Calculated properties

formula, space group, case, method, remark, result
4H-carborundum, -, "zinc substitutional on silicon (ZnSi), 4H polytype, charge +1, spin 3/2, on the hexagonal site of Si, about C3v symmetry, nucleus: C with 4 Si at 1.88 to 1.90 Å, 2.95 Å from the atom with the most spin, mean of 3 alike", hybrid DFT (HSE06), -, isotropic ¹³C hyperfine coupling a 2.79 MHz; axial ¹³C hyperfine coupling b (A∥ = a + 2b) 1.65 MHz; net spin on the atom (in its Voronoi cell) 0.045 electrons; net s spin on the atom (in its PAW sphere) 0.002 electrons; net p spin on the atom (in its PAW sphere) 0.027 electrons
C, Fd-3m, "B on C's site next to a vacancy of C, charge 0, spin 1/2, about Cs symmetry, nucleus: C with 4 C at 1.54 to 1.56 Å, 2.44 Å from the atom with the most spin, mean of 2 alike, the lower in isotropic coupling's size of 2 such", r2SCAN on HSE06 geometries, may be spin-contaminated; in a test radical the isotropic part was over 25% off the all-electron value, isotropic ¹³C hyperfine coupling a 26.8 MHz; axial ¹³C hyperfine coupling b (A∥ = a + 2b) 3.98 MHz
HfO2, Pca21, "C on O's site, charge -1, spin 1/2, on the O site with 4 Hf at a mean 2.18 Å, about C1 symmetry, nucleus: C with 4 Hf at 2.13 to 2.21 Å, part of the defect and with the most spin", hybrid DFT (HSE06), the electron may be partly the host's own, isotropic ¹³C hyperfine coupling a 30.4 MHz; axial ¹³C hyperfine coupling b (A∥ = a + 2b) 59.1 MHz; net spin on the atom (in its Voronoi cell) 0.673 electrons; net s spin on the atom (in its PAW sphere) 0.016 electrons; net p spin on the atom (in its PAW sphere) 0.342 electrons